DFT results

hydroxylated anatase TiO2 (001) slab, 4.7 terminal OH per nm², 0.8 OH per nm² replaced by Br, 1.28 nm² surface cell by r2SCAN+rVV10 (remark: a rebuilt layer, which a real surface needn't reach) => mean Bader charge (added Br bonded to 1 Ti) -0.58 e, mean Br-Ti bond length (added Br bonded to 1 Ti) 2.480 Å
SiO2(101) surface (α-cristobalite) bearing 4.9 OH/nm² as single silanols, reaction O-BCl2* + H2O → O-BCl(OH)* + HCl (co-reactant's ligand exchange; following O-H* + BCl3 → O-BCl2* + HCl; the grafted B is bonded to one O of the surface), 1.63 nm² surface cell by HSE06-D3(BJ)//r2SCAN+rVV10 (remark: r2SCAN+rVV10 missed its lab check on barriers) => activation barrier (from the adsorbed state) 0.48 eV, transition-state energy (relative to the separated reactants) -0.46 eV, reverse barrier (from the adsorbed products) 0.43 eV, overall barrier (largest rise from any state to a later one, desorption included) 0.49 eV
Al3Sc (scandium trialuminide), open [11-2] step on the (111) surface, L12 structure, unreconstructed, one layer high, from the vicinal (243) surface with terraces 8.6 Å wide, lowest-energy edge termination in PBEsol at midway chemical potentials, whose least coordinated atom is Sc with 6 neighbours, with 0.33 more Sc atoms per period than the crystal and its terraces would have, mean over the Al atoms with 10 neighbours within 3.46 Å by GGA-PBEsol => outward displacement from the bulk site (normal to the vicinal surface) 0.14 Å, mean change in its bond lengths from the bulk 0.6 %
aqueous-phase ligand exchange between [MoOF(OH)2(H2O)2] and HF yielding [MoOF2(OH)(H2O)2] + H2O by ωB97M-V/SMD//B3LYP-D4 with no outer waters (remark: not checked against measurements, and ωB97M-V/SMD's mean absolute error on binding constants is 8.1 log units; a structure keeps a stray imaginary mode) => log10 of the equilibrium constant at 25 °C 5.7, standard Gibbs energy of reaction at 25 °C -32.7 kJ/mol
amorphous In-Zn oxide (In:Zn = 1:3), In atom (bonded to 6 O at 2.16 to 2.34 Å), defect-free, quenched sample 4 by r²SCAN (remark: such values missed their lab check, which had only other elements; a learned potential made the glass) => quadrupole coupling C_Q of ¹¹⁵In 126 MHz, field-gradient asymmetry η 0.43
a-InGaO (In:Ga = 2:1), Ga atom (bonded to 4 O; 2.64 Å from the defect) at an O vacancy holding two H (charge 0; as two H on metals; the missing O was bonded to 3 In and 1 Ga; nearest metals Ga at 1.9 Å, In at 2.2 Å, In at 2.3 Å, In at 2.5 Å and In at 3.4 Å) by r²SCAN (remark: such values missed their lab check; a learned potential made the glass; the sign means little, as η is near 1) => quadrupole coupling C_Q of ⁷¹Ga 17.4 MHz, field-gradient asymmetry η 1
Be (beryllium) (#194), slip by 1/3[2-1-10] on the (0001) plane by PBEsol on r2SCAN geometries (remark: not checked against measurements) => unstable stacking fault energy (also relaxed sideways) 830 mJ/m²
Nb (Im-3m), interstitial F at the 1/2⟨111⟩ edge dislocation, Burgers vector 1/2⟨111⟩, line along ⟨112⟩, glide plane (110), one defect per 8.0 Å of line by RPBE on PBEsol geometries (remark: the same calculation in r2SCAN missed its lab check in other metals) => binding energy to the dislocation (positive if they attract) 0.75 eV
Ni at the [1-210](10-12) STGB in hcp Ru (tilt axis [1-210], boundary plane (10-12)), X_Ru substitutional at the GB, distance to GB plane 1.9 Å, one X atom per 0.69 nm² by r²SCAN (remark: this method missed its lab check) => segregation energy from a substitutional site in bulk Ru (negative if bound) -0.21 eV
tetragonal (P42/nmc) ZrO2 with Mg on 3.12% of the cation sites and compensating vacancies on 1.56% of the O sites, clamped to the polar phase's (111) plane at +3% biaxial strain, in its own lowest orientation, one quasi-random Zr31MgO63 cell by r2SCAN+rVV10 (remark: the tetragonal cell is distorted, and is tetragonal only on average) => effective coordination number of Mg 4.7, mean bond length of Mg 2.035 Å, effective coordination number of Zr 6.4, mean bond length of Zr 2.145 Å, effective coordination number of O 3.3, mean bond length of O 2.143 Å
Ga/Nb co-substituted Pca2₁ ZrO2 (Ga on 3.12% of cation sites, Nb on 3.12% of cation sites), zero external stress, one Zr30GaNbO64 SQS supercell, one domain, index 1 for the long axis and 3 for the polar axis, pointing along P relative to fluorite by r2SCAN+rVV10 (remark: not checked against measurements) => piezoelectric constant e33 -1.80 C/m², piezoelectric constant e31 -2.17 C/m², piezoelectric constant e32 -2.14 C/m², piezoelectric constant e15 -0.32 C/m², piezoelectric constant e24 0.79 C/m²
gaseous SiMe(NEt2), name: (diethylamido)(methyl)silicon by r2SCAN-D4//ωB97X-D3(BJ) (remark: not checked against measurements) => vertical ionization energy 7.58 eV, adiabatic ionization energy 7.10 eV